Computed values

Within GGA-PBE, trigonal tantalum niobium vanadium nitride Ta3NbV2N6 [P321] (remark: doubtful: it includes the strain energy of another functional's geometry) is found to have a mixing energy relative to TaNbN2 and TaVN2 in the P321 structure of 15.22 meV atom⁻¹.